First-principles data

Task: estimate the r2SCAN result for Ga$_4$ZnLa [#191].
Answer: absorptive part of the interband relative permittivity at 3 eV 14 and absorptive part of the interband relative permittivity at 5 eV 8.5